Formula	Functional	Remark	Allen–Feldman thermal conductivity κAF at T = 600 K [W/m·K]
62.5In2O3–33.3HfO2–4.2Ga2O3 glass (mol%)	r²SCAN+rVV10	a learned potential made the glass; this method failed its lab check; its conductivities tend to be low	0.920